DFT results

We ran rev-vdW-DF2 on PdRuCo8 [P2/m] (-1% biaxial strain in the (010) plane) and found that its DOS within ~0.2 eV of E_F is 1.333 states/eV per atom, its spin polarization near the Fermi level is -34.96 % and its max. atomic spin moment m_s is 1.670 μB. When C3 Ge3 Pb1 Si5 [No. 156] (+2.25% uniaxial strain along [1-100]) is calculated with DFT-PBEsol, the computed band gap is 0.00 eV.